chalcopyrite copper aluminum ditelluride by HSE06 hybrid DFT => computed widest gap near the Fermi level 2.185 eV, computed gap between filled and empty levels 2.185 eV; vs measured: band gap = 2.06 eV
CsFeMo2O8 (No. 147), Fe_Mo^{0}, 36 atoms/cell by DFT (PBEsol) (remark: not the ground state; doubtful: the result may have an error that comes from the set-up or the analysis) => computed widest gap near the Fermi level 0.321 eV
α-PbO2-type magnesium fluoride, Ag_Mg, 1 out of 8 by DD-r2SCANH (remark: doubtful) => computed widest gap near the Fermi level 7.114 eV; vs measured: undoped MgF2 (P42/mnm): band gap = 12.2 eV
K2FeCuC6N6 (P-1) by MS0 => computed widest gap near the Fermi level 2.872 eV, computed gap between filled and empty levels 1.897 eV